Calculated properties

Ge2As2Te5 in P-3m1, +0.5% uniaxial strain along [11-20] / rev-vdW-DF2 / energy relative to the unstrained structure: 0.140 meV atom⁻¹ / uniaxial stress σ (positive in tension): 0.327 GPa
Sb2 Te3, isolated sheet, uniaxial ε = -0.8% along the shortest lattice translation / PBEsol / energy relative to the unstrained structure: 0.472 meV atom⁻¹ / uniaxial stress (tension positive): -0.481 N/m
In3 Sb3 Se1 Te8 in Cm, under biaxial strain of +0.8% in the (001) plane / PBE+D3(BJ) / energy relative to the unstrained structure: 0.737 meV atom⁻¹ / average in-plane stress (tensile positive): 0.480 GPa
Mo1 Se1 Te1, isolated sheet, biaxial in-plane strain ε = +3% / SevenNet-0 (machine-learned potential) / energy relative to the unstrained structure: 19.17 meV atom⁻¹ / average in-plane stress σ$_{2D}$ (+ tensile, − compressive): 2.825 N/m